DFT results

## chalcopyrite ZnSiSb2, (100) biaxial strain, ε = -0.5%
DFT (r2SCAN) results
energy relative to the unstrained cell: 0.404 meV/atom
mean in-plane stress, positive in tension: -0.477 GPa

## orthorhombic Ga6P3As2Sb (space group Pmm2)
DFT (r2SCAN) results
lowest optical phonon at the zone centre (negative if imaginary): 51.74 cm⁻¹
mean lattice thermal conductivity at 300 K: 26.33 W/(m K)
mean lattice thermal conductivity at 300 K with a single isotope of each element: 27.01 W/(m K)